Computed values

Ca<sub>2</sub>Ce<sub>3</sub>N<sub>6</sub>Pu (C2/m, No. 12) | r2SCAN | volume 15.8 Å³ per atom
AsNi<sub>14</sub>V (P4/mmm, No. 123) | r2SCAN | formation energy -0.05 eV per atom